Computed values

| Formula | Symmetry | System | Functional | Remark | Result |
|---|---|---|---|---|---|
| Mn0.733Zn0.267Ni | Pm-3m | random alloy | r2SCAN | - | average first-neighbour Mn–Ni interatomic distance 2.51 Å; average first-neighbour Zn–Ni interatomic distance 2.51 Å |
| InGa₃N₄ | P3m1 | nitrogen-on-indium antisite | HSE06 | - | double donor level (2+/1+) above Ev 0.39 eV; double donor level (2+/1+) below Ec 1.47 eV; donor level (1+/0) above Ev 1.36 eV; donor level (1+/0) below Ec 0.50 eV |
| 2H-tungsten disulfide | - | pair made of a rhenium-on-tungsten substitution and an interstitial hydrogen atom | HSE06 | the donor level of Re_W is probably too deep | Eb for (Re_W–Hᵢ)²⁺ formed from Re_W¹⁺ + Hᵢ¹⁺ (isolated defects minus complex) -0.42 eV; Eb for (Re_W–Hᵢ)⁰ formed from Re_W⁰ + Hᵢ⁰ (isolated defects minus complex) 1.19 eV |
| ScWN3 | R3c | interstitial H, in the growth that favours it most | r2SCAN with HSE06 band edges | - | formation energy at the VBM for charge state +1 -1.15 eV; formation energy at the VBM for charge state 0 1.28 eV; formation energy at the VBM for charge state -1 4.20 eV |
| (110)-oriented LiBa₃Ru₂O₉ surface | Cmcm | top layer Li₀.₅Ba (out of Li₂Ba₂), then O, from the bulk band edges | r2SCAN | - | IP 3.9 eV |
| Hg₂ZnTe₃ | Cc | tellurium-on-mercury antisite, site 4a: 0 0.08 0 | r2SCAN+rVV10 with HSE06 band edges | - | ZPL position for electron capture by a center of charge +1 0.39 eV; lattice relaxation energy for electron capture by the +1 charge state 0.36 eV; mean phonon energy of the q → q − 1 electron-capture transition with q = +1 12 meV; classical NMP barrier (e⁻ capture, initial charge state +1) 0.00 eV |
| Bi₂Se₂S | R3m | vanadium-on-bismuth substitution, site 3a: 0 0 0.2 | r2SCAN+rVV10 with HSE06 band edges | - | number of unpaired electrons (q = +2) 0.00; number of unpaired electrons (q = +1) 1; number of unpaired electrons (q = 0) 2; number of unpaired electrons (q = -1) 3 |
| (0001)-oriented MgSiTeO₆ surface | P3̄1c | top layer half a plane of Mg, then 3 O | r2SCAN | - | outward relaxation of surface Mg atoms relative to the slab center -0.69 Å |
| Ca5Pt3 | I4/mcm | (110) surface, ending in 2 Ca over Pt | r2SCAN | - | electron work function 2.8 eV |
| cubic boron nitride | - | pair made of a silicon-on-boron substitution and a vacant boron site | PBE0 | v_B(-3) may not be converged | Eb for (Si_B–Va_B)²⁻ formed from Si_B¹⁺ + Va_B³⁻ (isolated defects minus complex) 2.63 eV |
| wolframite-type MnMoO4 | P2/c | (001) surface, ending in O over O and MnMo | r2SCAN+U | - | surface energy 0.8 J/m² |
| α-aluminum phosphate | - | oxygen self-interstitial, defect formation energy minimized over growth conditions | r2SCAN with HSE06 band edges | - | formation energy for EF in the middle of the band gap 3.52 eV |